Computed values

According to LAK with a full core hole on r2SCAN geometries, an O atom (neighbours Ga at 1.85 Å (which has 4 O), Ga at 1.86 Å (4 O), Zn at 2.10 Å (3 O); 3.36 Å from the defect) at an O vacancy (charge 0; the missing O was bonded to 2 Ga and 1 Zn; nearest metals Ga at 1.6 Å, Zn at 1.7 Å, Ga at 2.8 Å, Zn at 3.0 Å and Ga at 3.2 Å) in amorphous Ga-Zn oxide (Ga:Zn = 1:1) (remark: such values missed their lab check; a learned potential made the glass) has an oxygen K-edge absorption threshold shift ΔE relative to the same atom in the absence of the defect of -0.25 eV and an O K-edge absorption centroid shift relative to the same atom without the defect of 0.00 eV. At the LAK with a full core hole on r2SCAN geometries level, an O atom (neighbours In at 2.08 Å (which has 5 O), In at 2.12 Å (5 O), In at 2.15 Å (6 O); 3.88 Å from the defect) at an O vacancy (charge 0; the missing O was bonded to 3 In; nearest metals In at 1.6 Å, In at 1.7 Å, In at 2.0 Å and In at 3.8 Å) in amorphous In-Zn-O with In:Zn = 5:1 (remark: such values missed their lab check; a learned potential made the glass) shows an oxygen K-edge absorption threshold shift ΔE relative to the same atom in the absence of the defect of -0.13 eV and an O K-edge absorption centroid shift relative to the same atom without the defect of 0.35 eV. At the LAK with a full core hole on r2SCAN geometries level, an O atom (neighbours In at 2.08 Å (which has 5 O), Zn at 2.17 Å (4 O), In at 2.17 Å (5 O), In at 2.23 Å (6 O); 2.51 Å from the defect) at an O vacancy (charge 0; the missing O was bonded to 1 In, 1 Ga and 2 Zn; nearest metals Ga at 1.5 Å, Zn at 1.7 Å, Zn at 2.1 Å, In at 2.4 Å and Zn at 3.4 Å) in a-In–Ga–Zn–O with cation ratio In:Ga:Zn = 4:2:3 (remark: such values missed their lab check; a learned potential made the glass) shows an oxygen K-edge absorption threshold shift ΔE relative to the same atom in the absence of the defect of -0.34 eV and an O K-edge absorption centroid shift relative to the same atom without the defect of -0.12 eV. At the LAK with a full core hole on r2SCAN geometries level, an O atom (of a hydroxyl; neighbours Ga at 1.89 Å (which has 4 O), Ga at 2.14 Å (5 O); H at 0.979 Å; 0.98 Å from the defect) at interstitial H (charge +1; as a hydroxyl; nearest metals Ga at 2.3 Å, Ga at 2.6 Å, Ga at 2.7 Å, Ga at 3.1 Å and Ga at 3.3 Å) in amorphous Ga-Zn-O with Ga:Zn = 2:1 (remark: such values missed their lab check; a learned potential made the glass; includes a lasting rearrangement of the glass) shows an oxygen K-edge absorption threshold shift ΔE relative to the same atom in the absence of the defect of 1.18 eV and an O K-edge absorption centroid shift relative to the same atom without the defect of 0.71 eV. According to r2SCAN with half a core hole, an O atom (of a hydroxyl; neighbours Zn at 2.06 Å (which has 4 O), In at 2.28 Å (5 O), In at 2.38 Å (5 O); H at 0.981 Å; 0.98 Å from the defect) at interstitial H (charge +1; as a hydroxyl; nearest metals Zn at 2.4 Å, In at 2.7 Å, In at 2.7 Å, Zn at 2.9 Å and Zn at 3.0 Å) in a-In–Ga–Zn–O with cation ratio In:Ga:Zn = 2:1:3 (remark: such values missed their lab check; a learned potential made the glass) has an oxygen K-edge absorption threshold shift ΔE relative to the same atom in the absence of the defect of 1.81 eV and an O K-edge absorption centroid shift relative to the same atom without the defect of 1.16 eV. According to LAK with a full core hole on r2SCAN geometries, an O atom (of a hydroxyl; neighbours Zn at 2.11 Å (which has 4 O), In at 2.28 Å (6 O), In at 2.37 Å (6 O); H at 0.975 Å; 0.97 Å from the defect) at interstitial H (charge +1; as a hydroxyl; nearest metals Zn at 2.5 Å, Zn at 2.5 Å, In at 2.8 Å, In at 2.8 Å and Ga at 2.9 Å) in amorphous InGaZnO4 of low density (5.24 g/cm³) (remark: such values missed their lab check; a learned potential made the glass; includes a lasting rearrangement of the glass) has an oxygen K-edge absorption threshold shift ΔE relative to the same atom in the absence of the defect of 1.85 eV and an O K-edge absorption centroid shift relative to the same atom without the defect of 0.89 eV. According to LAK with a full core hole on r2SCAN geometries, an O atom (neighbours Ga at 1.85 Å (which has 4 O), Zn at 2.10 Å (4 O), Zn at 2.11 Å (4 O), In at 2.48 Å (6 O); 1.64 Å from the defect) at an O vacancy (charge +2; the missing O was bonded to 1 In, 1 Ga and 2 Zn; nearest metals Zn at 1.9 Å, Zn at 2.2 Å, Ga at 2.4 Å, In at 2.6 Å and Zn at 3.1 Å) in a-In–Ga–Zn–O with cation ratio In:Ga:Zn = 5:1:6 (remark: such values missed their lab check; a learned potential made the glass) has an oxygen K-edge absorption threshold shift ΔE relative to the same atom in the absence of the defect of -0.45 eV and an O K-edge absorption centroid shift relative to the same atom without the defect of -0.44 eV. At the LAK with a full core hole on r2SCAN geometries level, an O atom (of a hydroxyl; neighbours In at 2.23 Å (which has 5 O), In at 2.25 Å (5 O), In at 2.29 Å (6 O); H at 0.993 Å; 0.99 Å from the defect) at interstitial H (charge +1; as a hydroxyl; nearest metals Zn at 2.3 Å, In at 2.6 Å, In at 2.7 Å, In at 2.8 Å and In at 3.0 Å) in amorphous In-Zn-O with In:Zn = 2:1 (remark: such values missed their lab check; a learned potential made the glass) shows an oxygen K-edge absorption threshold shift ΔE relative to the same atom in the absence of the defect of 2.11 eV and an O K-edge absorption centroid shift relative to the same atom without the defect of 1.19 eV. According to r2SCAN with a full core hole, an O atom (of a hydroxyl; neighbours Zn at 2.04 Å (which has 4 O), In at 2.16 Å (6 O), Zn at 2.20 Å (5 O); H at 0.974 Å; 0.97 Å from the defect) at interstitial H (charge +1; as a hydroxyl; nearest metals Zn at 2.4 Å, Zn at 2.5 Å, Zn at 2.5 Å, In at 2.6 Å and Zn at 2.6 Å) in amorphous In-Zn-O with In:Zn = 1:2 (remark: such values missed their lab check; a learned potential made the glass) has an oxygen K-edge absorption threshold shift ΔE relative to the same atom in the absence of the defect of 2.04 eV and an O K-edge absorption centroid shift relative to the same atom without the defect of 0.94 eV. According to LAK with a full core hole on r2SCAN geometries, an O atom (neighbours Ga at 1.98 Å (which has 4 O), In at 2.15 Å (5 O), In at 2.22 Å (5 O), In at 2.27 Å (5 O); 2.7 Å from the defect) at an O vacancy (charge 0; the missing O was bonded to 4 In; nearest metals In at 1.5 Å, In at 2.2 Å, In at 2.2 Å, In at 2.5 Å and In at 3.7 Å) in amorphous In-Ga-O with In:Ga = 3:1 (remark: such values missed their lab check; a learned potential made the glass) has an oxygen K-edge absorption threshold shift ΔE relative to the same atom in the absence of the defect of -0.67 eV and an O K-edge absorption centroid shift relative to the same atom without the defect of -0.04 eV. According to r2SCAN with a full core hole, an O atom (neighbours Ga at 1.81 Å (which has 4 O), Zn at 1.90 Å (4 O), Zn at 1.97 Å (4 O); 2.46 Å from the defect) at an O vacancy (charge 0; the missing O was bonded to 2 Ga and 2 Zn; nearest metals Ga at 1.5 Å, Zn at 1.6 Å, Zn at 2.3 Å, Ga at 2.7 Å and Ga at 3.5 Å) in amorphous In-Ga-Zn oxide (In:Ga:Zn = 1:3:6) (remark: such values missed their lab check; a learned potential made the glass) has an oxygen K-edge absorption threshold shift ΔE relative to the same atom in the absence of the defect of -0.32 eV and an O K-edge absorption centroid shift relative to the same atom without the defect of -0.13 eV. According to LAK with a full core hole on r2SCAN geometries, an O atom (neighbours Ga at 1.89 Å (which has 4 O), Ga at 1.94 Å (5 O), Ga at 1.95 Å (4 O); 3.29 Å from the defect) at an O vacancy (charge +2; the missing O was bonded to 1 In and 2 Ga; nearest metals Ga at 2.1 Å, Ga at 2.3 Å, In at 3.2 Å, In at 3.4 Å and Ga at 3.5 Å) in amorphous In-Ga-Zn oxide (In:Ga:Zn = 1:2:1) (remark: such values missed their lab check; a learned potential made the glass; the structure isn't a minimum in HSE06; includes a lasting rearrangement of the glass) has an oxygen K-edge absorption threshold shift ΔE relative to the same atom in the absence of the defect of 0.27 eV and an O K-edge absorption centroid shift relative to the same atom without the defect of 0.11 eV. According to LAK with a full core hole on r2SCAN geometries, an O atom (neighbours In at 1.99 Å (which has 4 O), In at 2.02 Å (5 O), Ga at 2.05 Å (5 O); 2.85 Å from the defect) at an O vacancy (charge +2; the missing O was bonded to 1 In and 2 Ga; nearest metals Ga at 2.4 Å, In at 2.5 Å, Ga at 2.5 Å, In at 3.1 Å and Ga at 3.6 Å) in amorphous In-Ga-O with In:Ga = 1:2 (remark: such values missed their lab check; a learned potential made the glass; includes a lasting rearrangement of the glass) has an oxygen K-edge absorption threshold shift ΔE relative to the same atom in the absence of the defect of -1.85 eV and an O K-edge absorption centroid shift relative to the same atom without the defect of 0.61 eV. At the r2SCAN with half a core hole level, an O atom (neighbours Ga at 1.77 Å (which has 4 O), Ga at 1.80 Å (4 O); 2.2 Å from the defect) at an O vacancy (charge +2; the missing O was bonded to 1 In and 2 Ga; nearest metals Ga at 2.0 Å, In at 2.4 Å, Ga at 2.5 Å, Ga at 3.4 Å and Ga at 3.7 Å) in amorphous In-Ga-O with In:Ga = 1:5 (remark: such values missed their lab check; a learned potential made the glass; the structure isn't a minimum in HSE06; includes a lasting rearrangement of the glass) shows an oxygen K-edge absorption threshold shift ΔE relative to the same atom in the absence of the defect of -1.81 eV and an O K-edge absorption centroid shift relative to the same atom without the defect of -0.66 eV. At the LAK with a full core hole on r2SCAN geometries level, an O atom (of a hydroxyl; neighbours Ga at 2.12 Å (which has 5 O), In at 2.19 Å (6 O), In at 2.29 Å (6 O); H at 0.986 Å; 0.99 Å from the defect) at interstitial H (charge +1; as a hydroxyl; nearest metals Ga at 2.7 Å, Ga at 2.7 Å, In at 2.8 Å, In at 2.8 Å and In at 3.0 Å) in a-In–Ga–Zn–O with cation ratio In:Ga:Zn = 4:1:1 (remark: such values missed their lab check; a learned potential made the glass) shows an oxygen K-edge absorption threshold shift ΔE relative to the same atom in the absence of the defect of 1.69 eV and an O K-edge absorption centroid shift relative to the same atom without the defect of 1.21 eV. At the r2SCAN with a full core hole level, an O atom (neighbours In at 2.16 Å (which has 5 O), In at 2.21 Å (5 O), In at 2.32 Å (5 O), Zn at 2.48 Å (5 O); 1.65 Å from the defect) at an O vacancy (charge +2; the missing O was bonded to 3 In and 1 Zn; nearest metals In at 2.0 Å, Zn at 2.3 Å, In at 2.4 Å, In at 2.7 Å and In at 3.5 Å) in amorphous In-Zn-O with In:Zn = 1:3 (remark: such values missed their lab check; a learned potential made the glass; includes a lasting rearrangement of the glass) shows an oxygen K-edge absorption threshold shift ΔE relative to the same atom in the absence of the defect of -0.54 eV and an O K-edge absorption centroid shift relative to the same atom without the defect of -1.03 eV.